PET-OMat-S+D3(BJ) (machine-learned potential) predicts that the (10-10) surface of Sc2InAl3N6 in P31m (4.9 Å film) has a surface energy of 1.9 J/m².

r2SCAN meta-GGA gives Pb substituting for Ge (next to 6 Ni and 2 Si) in PdNi7Ge4Si4 in Pm (12.5% Pb) a density of states within about 0.4 eV of the Fermi level of 0.305 states/eV per atom.

MACE-MPA-0 (machine-learned potential) predicts that rhombohedral GaAl<sub>4</sub>P<sub>5</sub> in #160 has an energy of formation of -0.6 eV per atom.

r2SCAN+rVV10 predicts that monoclinic HfZr<sub>2</sub>TiSe<sub>8</sub> in #10 (remark: doubtful: it includes the strain energy of another functional's geometry) has an energy of formation of -1.5 eV per atom.